First-principles data

Crystal  Space group  Theory  Result
Cs2NaLiTe2  Ibam  r2SCAN+rVV10  me*[100] 0.45 mₑ; electron effective mass along [001] 0.45 mₑ; me* along b 1.8 mₑ
AlFeGd3S7  P63  DFT (r2SCAN)  electron effective mass along [001] 2.0 mₑ
SnAuSbTe3  P21/m  r2SCAN+rVV10  me* (⊥ bc) 0.17 mₑ; me* along b 0.22 mₑ; electron effective mass along [001] 0.30 mₑ
C12H7FeNO3S3  P21  r2SCAN+rVV10  electron effective mass perpendicular to the ab plane 2.0 mₑ; me*[100] 3.6 mₑ; me* along b 4.0 mₑ